Computed values

N vacancy plus O close to the interface between Si3N4 and a polar face of GaN, a-Si3N4/GaN(0001) Ga-face, interface 1, 1.5 Å into the a-Si3N4 by HISS (remark: one site in one model; shallow levels aren't counted; the defect moves or rebonds away from this site) -> stable charge state at the VBM of GaN 1 e, q (EF at GaN CBM) -1 e
interstitial O near SiO2 on polar GaN faces, 3.0 Å into the GaN from interface 1, the Ga face, (0001), of GaN against SiO2, bonded to 4 Ga at charge +2, bonded to 3 Ga + 1 N at charge 0 by TASK (remark: one site in one model; shallow levels aren't counted; includes a wider rearrangement of the stack; the defect moves or rebonds away from this site) -> stable charge state at the VBM of GaN 2 e, q (EF at GaN CBM) 0.00 e